ωB97X-D3(BJ) gives gaseous P(CF3)2⁺ (singlet, rearranged, cation of: bis(trifluoromethyl)phosphorus) a smallest P–C separation of 1.868 Å.